r2SCAN and HSE06 run on barium niobium oxide (Ba7Nb3O15) [#1] (remark: signs depend on the cell's orientation) finished: piezoelectric stress coefficient (e31) = -0.13 C/m², piezoelectric stress coefficient (e32) = 0.00 C/m², piezoelectric stress coefficient (e33) = -0.12 C/m², piezoelectric stress coefficient (e34) = -0.03 C/m², piezoelectric stress coefficient (e35) = -0.07 C/m², piezoelectric stress coefficient (e36) = 0.04 C/m²
r²SCAN run on Heusler Ni2ZrIn [Fm-3m] finished: phonon-limited resistivity at 300 K = 45.0 μΩ cm
r2SCAN with spin–orbit coupling run on K3LiP2O7 [#20], holes (remark: The holes are so heavy that they may hop rather than move in bands, which the calculation assumes) finished: Seebeck coefficient at 300 K (doping 1e+18 per cm³) = 768 μV/K, Seebeck coefficient at 300 K (doping 1e+19 per cm³) = 570 μV/K, Seebeck coefficient at 300 K (doping 1e+20 per cm³) = 372 μV/K, Seebeck coefficient at 300 K (doping 1e+21 per cm³) = 175 μV/K
r²SCAN run on scandium gallium oxide (ScGaO3) [#185] finished: nearest neighbours (Ga–O) = 1.90 Å, nearest neighbours (Sc–O) = 2.13 Å
r2SCAN with spin–orbit coupling run on SnS (tin monosulfide) [#36], holes finished: highest power factor over relaxation time (300 K) = 12 ×10¹⁰ W/(m K² s), highest power factor over relaxation time (600 K) = 38 ×10¹⁰ W/(m K² s), highest power factor over relaxation time (900 K) = 66 ×10¹⁰ W/(m K² s)
r²SCAN run on cerium hafnium oxide (CeHf3O8) [#1] (remark: signs depend on the cell's orientation) finished: ions' part of the Pockels coefficient (r32) = -5.58 pm/V, ions' part of the Pockels coefficient (r22) = 4.00 pm/V, ions' part of the Pockels coefficient (r12) = -3.00 pm/V, ions' part of the Pockels coefficient (r11) = -1.95 pm/V, ions' part of the Pockels coefficient (r33) = 2.39 pm/V, ions' part of the Pockels coefficient (r43) = -1.52 pm/V
r²SCAN run on perovskite cesium cadmium fluoride finished: isochoric specific heat at 298 K = 0.382 J/(g K)
r2SCAN+U run on gadolinium tungsten oxide (Gd2W2O7) [#88] finished: mean phonon frequency (Gd) = 123 cm-1, mean phonon frequency (W) = 177 cm-1, mean phonon frequency (O) = 427 cm-1